Q: What does transition-state theory on r2SCAN+rVV10 give for (cyclopentadienyl)indium adsorbed on a full inhibitor layer of (dimethylamino)trimethylsilane (bound by SiMe3(NMe2) + H* → SiC3H9* + C2H7N; 2.8 per nm²) on amorphous SiO2 with 4.1 OH/nm² (1.45 nm² cell, gas at 10 Pa) (remark: not checked against measurements; one patch of a glass that a learned potential made; the slab has a lower form; with estimated vibrations)?
A: The lg θ_eq for molecular adsorption at 250 °C, with no reactions considered is -8.8.